Simulation summary

YTi<sub>2</sub>Ru<sub>3</sub> [P4/mmm, No. 123]; GGA-PBEsol; elastic modulus C<sub>33</sub>: 315.2 GPa; elastic modulus C<sub>44</sub>: 60.56 GPa; Poisson's ratio ν<sub>H</sub> in the Hill approximation: 0.316; speed of sound (longitudinal, polycrystalline): 5.787 km s⁻¹; shear sound speed (polycrystalline): 3.004 km s⁻¹; Debye temperature Θ<sub>D</sub> from the average sound velocity: 400.3 K
Sn<sub>6</sub>Ge<sub>9</sub>Si [Cm, No. 8], neutral germanium vacancy (site 9 of 9), pure-element reservoirs, 32-atom supercell; MACE-MPA-0 (machine-learned potential) (remark: doubtful: a label or description may not fit the structure that was computed); ΔE<sub>f</sub>: 1.32 eV
Pb<sub>3</sub>CdS<sub>4</sub> [Imm2, No. 44]; PET-MAD-S 1.6 (machine-learned potential); E<sub>f</sub>: -0.65 eV atom⁻¹
TiTa [Cmmm], (100) surface, 9.3 Å film; GGA-PBEsol; workfunction: 4.71 eV
Sc<sub>3</sub>RuCoGa<sub>4</sub> [P3, No. 143], aluminum substitutional on gallium (4-fold site), 1 out of 12; GGA-PBEsol; ΔE<sub>sub</sub>: 0.08 eV
Hf<sub>6</sub>AgSb<sub>2</sub>, (10-10) film, ~13 Å thick, indexed on the ordered crystal's axes, outermost Hf replaced by Ti; GGA-PBEsol (remark: doubtful); net spin moment: 0.21 μ_B/atom
(10-10)-oriented Mg<sub>3</sub>Y<sub>3</sub>Pd<sub>2</sub>Au surface [P-62m, No. 189], t<sub>film</sub> = 6.4 Å; r²SCAN+SOC; surface energy per unit area: 1.23 J/m^2
TiCu<sub>2</sub>Al [Fm-3m, No. 225], gallium substitutional on titanium, 12.5% Ga doping; r2SCAN meta-GGA; mean density of states in a window of roughly ±0.4 eV centred on E<sub>F</sub>: 0.387 states/eV per atom
Ga<sub>3</sub>Al<sub>2</sub>P<sub>4</sub>As [Cm, No. 8]; r2SCAN meta-GGA; mean atomic volume: 20.8 Å³/atom
Ag5SF4 [I4/m], (100) surface, 7.8 Å film; OFR2 (remark: doubtful: it includes the strain energy of another functional's geometry); surface energy per unit area: 0.47 J/m^2
monoclinic copper germanium sulfide; HSE06 hybrid DFT; mean atomic volume: 18.6 Å³/atom
dicalcium aluminate [Fmmm, No. 69]; GGA-PBEsol; calculated widest band gap in the vicinity of the Fermi level: 3.454 eV; calculated E<sub>LUMO</sub> − E<sub>HOMO</sub>: 3.454 eV